| formula | symmetry | method | heat of formation [eV per atom] |
|---|---|---|---|
| RbSO2Br | Pmmn | r2SCAN+rVV10 | -1.5 |